With the Bethe-Salpeter equation (on r²SCAN's bands), we obtain for Rb2CuHCl6 [I4/mmm] a Bethe-Salpeter binding energy Eb of the first singlet exciton of 1.189 eV, an energy of the first bright exciton relative to the lowest singlet exciton of 775 meV, an E(first non-dark singlet) − E(S1) of 691 meV, a first bright exciton's total oscillator strength of 0.77 per nm³, a f_osc (first bright exciton, optimal polarization) of 1.2 per nm³ and a ΔEST of 271.7 meV.